Within DFT (r2SCAN), Pd2RhZn5 (I4/mmm) is found to have an interband ε2 (3 eV) of 9.4 and an interband ε2 (5 eV) of 7.3.
Within DFT (r2SCAN), AuP3Pr2 (Pnma) is found to have an interband ε2 (3 eV) of 15 and an interband ε2 (5 eV) of 9.4.
Within DFT (r2SCAN), CCe3In (Pm-3m) is found to have an interband ε2 (0.5 eV) of 20, an interband ε2 (0.75 eV) of 45, an interband ε2 (1 eV) of 40, an interband ε2 (1.25 eV) of 26, an interband ε2 (1.5 eV) of 22 and an interband ε2 (2 eV) of 17.
Cu2SnSe2S (Cmc21) was studied in DFT (r2SCAN), where its interband ε2 (3 eV) equals 6.2 and its interband ε2 (5 eV) equals 7.4.
Within DFT (r2SCAN), CNbTi3 (C2/m) is found to have an interband ε2 (0.5 eV) of 92, an interband ε2 (0.75 eV) of 56, an interband ε2 (1 eV) of 41, an interband ε2 (1.25 eV) of 31, an interband ε2 (1.5 eV) of 26 and an interband ε2 (2 eV) of 22.
Within DFT (r2SCAN), PdSc3Zn2 (P-3m1) is found to have an interband ε2 (3 eV) of 9.3 and an interband ε2 (5 eV) of 9.3.
Ge2La5Ru3 (I2_13) was studied in DFT (r2SCAN), where its interband ε2 (3 eV) equals 17 and its interband ε2 (5 eV) equals 9.2.
CsCl-type BeCu was studied in DFT (r2SCAN), where its interband ε2 (3 eV) equals 1.1 and its interband ε2 (5 eV) equals 12.
Within DFT (r2SCAN), Rh3PdSn2 (Pmc21) is found to have an interband ε2 (0.5 eV) of 75, an interband ε2 (0.75 eV) of 52, an interband ε2 (1 eV) of 44, an interband ε2 (1.25 eV) of 39, an interband ε2 (1.5 eV) of 31 and an interband ε2 (2 eV) of 19.
In2LaY2 (Cmcm) was studied in DFT (r2SCAN), where its interband ε2 (3 eV) equals 11 and its interband ε2 (5 eV) equals 5.1.
Within DFT (r2SCAN), La2Ni2Zn15 (R-3m) is found to have an interband ε2 (0.5 eV) of 119, an interband ε2 (0.75 eV) of 76, an interband ε2 (1 eV) of 43, an interband ε2 (1.25 eV) of 34, an interband ε2 (1.5 eV) of 29 and an interband ε2 (2 eV) of 25.
Within DFT (r2SCAN), AlCu4Pt5 (P4/mmm) is found to have an interband ε2 (0.5 eV) of 81, an interband ε2 (0.75 eV) of 46, an interband ε2 (1 eV) of 37, an interband ε2 (1.25 eV) of 35, an interband ε2 (1.5 eV) of 30 and an interband ε2 (2 eV) of 21.